Computed values

formula & symmetry & case & functional & remark & result \\
\hline
diamond (C) & - & Be–vacancy pair, lowest-energy configuration for each charge state & DD-r²SCAN & - & acceptor ionization energy (0/-1) 2.07 eV; ∂(ε(0/-1) − E_VBM)/∂P 3 meV/GPa; linear pressure coefficient of E_CBM − ε(0/-1) 2 meV/GPa \\
wurtzite GaN & P63mc & interstitial P, neutral, 1 unpaired electron & GGA-PBEsol & from a small supercell, whose images affect the defect strongly & nearest-neighbor P–N distance 1.63 Å; bond-stretching force constant k between P and its nearest N neighbor 31.0 eV/Å²; nearest-neighbor P–Ga distance 2.15 Å; bond-stretching force constant k between P and its nearest Ga neighbor 15.3 eV/Å²; separation of phosphorus from its 2nd nearest neighbouring gallium atom 2.17 Å; bond-stretching force constant between phosphorus and its 2nd closest gallium atom 14.0 eV/Å² \\
reaction Hf(Cp)* → Hf* + (Cp)* on Si-terminated HfSi(210) (axes b < c < a) & - & - & harmonic transition-state theory on rev-vdW-DF2 & this method missed its lab check on barriers; a much lower path may exist & log10(k_f/s⁻¹) at 200 °C -8.5; log10(k_f/s⁻¹) at 300 °C -4.7; log10(k_f/s⁻¹) at 400 °C -2.1; base-10 logarithm of the per-site reverse rate constant in s⁻¹ at 300 °C and unit coverages 8.5 \\
4H-SiC & - & Rh at the Si position, 4H polytype, charge 0, spin 1/2, on the hexagonal site of Si, about Cs symmetry, nucleus: Rh with 4 C at 1.98 to 2.06 Å, part of the defect and with the most spin & HSE06 hybrid DFT & transition-metal guests' couplings missed their lab check; the orbital term is left out, and may be large & rhodium-103 principal hyperfine constant smallest in magnitude -25.1 MHz; rhodium-103 principal hyperfine constant of middle magnitude 40.8 MHz; largest-magnitude eigenvalue of the ¹⁰³Rh hyperfine tensor A 49.2 MHz; core-polarisation contribution to the isotropic ¹⁰³Rh hyperfine constant 7.43 MHz \\